{"formula": "trivalent silicon center bonded to two Si and one O near the interface of (001) silicon with a SiO2 interlayer capped by HfO2 (model 2)", "case": "0.5 Å into the Si from interface 1, the upper (001) face of Si against SiO2, total charge -1, reaction: Si-H + H in a bond of the channel → bare Si + H2", "xc": "HSE06 + transition-state theory with a kT/h prefactor", "remark": "one path at one site in one model; the bonds that change differ from those named; an end point may not be fully relaxed; the reactants have a lower arrangement; this method missed its lab check", "base-10 logarithm of the zero-point-corrected forward rate in s⁻¹ at 125 °C": -0.6, "base-10 logarithm of the zero-point-corrected forward rate in s⁻¹ at 400 °C": 5.1}
{"formula": "near-interface Si dangling bond backed by three C, SiO2 on the polar faces of 4H-SiC, model 3", "case": "0.6 Å into the 4H-SiC from interface 1, the Si face, (0001), of 4H-SiC against SiO2, total charge 0, reaction: Si• + HF → Si-F + H", "xc": "HSE06 + transition-state theory with a kT/h prefactor", "remark": "one path at one site in one model; the released atom ends up bonded, not free; not checked against measurements", "base-10 logarithm of the zero-point-corrected forward rate in s⁻¹ at 125 °C": 0.1, "base-10 logarithm of the zero-point-corrected forward rate in s⁻¹ at 400 °C": 5.6, "log10 of the reverse-reaction rate per second with zero-point vibrational energy correction, 125 °C": -33.2, "log10 of the reverse-reaction rate per second with zero-point vibrational energy correction, 400 °C": -14.1}
{"formula": "•Ge≡Ge3 defect near the SiO2/Ge(001) interface", "case": "1.1 Å into the Ge from interface 2, total charge 0, reaction: Ge• + H2O → Ge-OH + H", "xc": "RPBE + transition-state theory with a kT/h prefactor", "remark": "one path at one site in one model; the released atom ends up bonded, not free; a higher saddle may be missing; not checked against measurements", "base-10 logarithm of the zero-point-corrected forward rate in s⁻¹ at 125 °C": -11.0, "base-10 logarithm of the zero-point-corrected forward rate in s⁻¹ at 400 °C": -1.0, "log10 of the reverse-reaction rate per second with zero-point vibrational energy correction, 125 °C": 5.2, "log10 of the reverse-reaction rate per second with zero-point vibrational energy correction, 400 °C": 8.6}